Computed values

Sc2TeS2 [Immm], S_{Te}, growth conditions most conducive to defect formation; r2SCAN+rVV10 with HSE06 band edges; defect formation energy of the 0 charge state for E_F at the valence band edge 0.38 eV
BaInBO3F2 [P63/m], B–In exchange defect, charge: 0; DFT-r2SCAN (remark: ends as another defect, in which an exchanged atom lies far from the site that it was given); formation energy of a close antisite pair 3.61 eV
Be5Te3Se2 [I-4m2], V_{Se}; DD-RSH-CAM; charge-state transition level (2+/+) referenced to the VBM 1.57 eV; charge-state transition level (2+/+) under the CBM 1.38 eV; charge-state transition level (+/0) referenced to the VBM 1.74 eV; charge-state transition level (+/0) under the CBM 1.22 eV
cubic strontium titanium oxide; r2SCAN with HSE06 band edges (remark: The perfect crystal gains by a distortion that a defect or a carrier set off in another calculation, so it is probably unstable at 0 K, and these numbers are for the undistorted form); p-type Fermi-level pinning energy relative to the valence band maximum 1.09 eV
4H-carborundum, Cr_{C}, at (0, 0, 0.19), Wyckoff 2a; DD-RSH-CAM (remark: further charges may be stable); zero-phonon line for hole capture in charge state 0 2.60 eV; lattice relaxation energy for hole capture by the 0 charge state 0.37 eV; mean phonon energy E_ph for capture of a hole by the 0 charge state 64 meV; Huang–Rhys factor (lower bound) for hole capture in the 0 charge state 5.7; classical barrier ΔE_b for non-radiative hole capture in the 0 charge state 3.40 eV; PL peak position for radiative hole capture by the 0 charge state 2.24 eV
double perovskite NiSr2TeO6 [C2/m], neutral V_{Te}, Te-rich conditions; r2SCAN+U; energy of formation 10.60 eV
HgTe [F-43m], neutral Te vacancy, Te-rich; r2SCAN+rVV10 (remark: ends as Hg on Te's site beside a vacancy of Hg); energy of formation 1.40 eV
α-quartz silicon(IV) oxide [P3221], V_{O}-Hf_{Si} complex; PBE0; association energy for Hf_{Si}^{0} + V_{O}^{0} ⇌ (Hf_{Si}–V_{O})^{0} (energy cost of separating the pair) 0.06 eV; association energy for Hf_{Si}^{0} + V_{O}^{-} ⇌ (Hf_{Si}–V_{O})^{-} (energy cost of separating the pair) 0.74 eV
Ag2MgGeO4 [I-4], Al on Mg's site, in equilibrium with the phases into which the crystal would decompose; r2SCAN with HSE06 band edges (remark: further charges may be stable); formation energy (E_F = E_g/2) -0.05 eV
HfEr2S5 [Pnma], Nb_{Hf}; r2SCAN with HSE06 band edges; number of unpaired electrons (q = +1) 0.00; number of unpaired electrons (q = 0) 1; number of unpaired electrons (q = -1) 2
V2MgO5 [Cmcm], (0 0 1) surface, outermost layer O, subsurface V, from the bulk band edges; r2SCAN+U; electron affinity (EA) 3.21 eV
MgBaO2 [Cmcm], K_{Ba}, growth conditions most conducive to defect formation; r2SCAN with HSE06 band edges (remark: further charges may be stable); defect formation energy of the 0 charge state for E_F at the valence band edge 0.92 eV; defect formation energy of the -1 charge state for E_F at the valence band edge 1.73 eV
Zn2MgS3 [Imm2], N_{S}, Wyckoff site 2b, x = 0, y = 0.5, z = 0.23; r2SCAN with HSE06 band edges; full width at half maximum of the emission band at 300 K for electron capture at charge 0 0.43 eV
K3B6O10Br [R3m], Be_{B}, Wyckoff site 9b, x = 0.25, y = 0.75, z = 0.34; r2SCAN with HSE06 band edges (remark: further charges may be stable); full width at half maximum of the emission band at 300 K for electron capture at charge 0 0.93 eV
Al2CuAgS4 [I-42m], S_{i}; r2SCAN with HSE06 band edges; charge-state transition level (+/0) referenced to the VBM 0.57 eV; charge-state transition level (+/0) under the CBM 2.00 eV; charge-state transition level (0/−) referenced to the VBM 1.89 eV; charge-state transition level (0/−) under the CBM 0.68 eV; charge-state transition level (−/2−) referenced to the VBM 2.03 eV; charge-state transition level (−/2−) under the CBM 0.55 eV
Zn3Hf3N [Fd-3m], (1 0 0) surface, outermost layer Hf, subsurface 2 Zn; DFT-r2SCAN; work function φ 3.90 eV